Crystal	Symmetry	Case	Theory	Electron affinity [eV]	experimental value
Pb2SSe	P4/mmm	(110) surface, 9.0 Å film	HSE06@PBE	3.53	-
zinc-blende gallium nitride	-	(1 1 0) face, d_slab = 9.5 Å	PBE	4.14	GaN (P63mc): electron affinity 4.1 eV